## calcium magnesium metasilicate (C2/c, #15)
DFT (r2SCAN) results
mean Bader basin volume (Ca): 11.5 Å³
mean Bader basin volume (Mg): 5.5 Å³
mean Bader basin volume (Si): 2.8 Å³
mean Bader basin volume (O): 17.1 Å³